{"compound": "CrPdAl2", "space_group": "P4/mmm, tetragonal", "method": "r²SCAN", "plasma frequency [eV]": 3.56, "rms Fermi velocity [×10⁵ m/s]": 4.86, "resistivity times mean free path [×10⁻¹⁶ Ω m²]": 20.3, "lowest plasma frequency [eV]": 3.39, "highest plasma frequency [eV]": 3.64, "resistivity times mean free path along best axis [×10⁻¹⁶ Ω m²]": 19.8}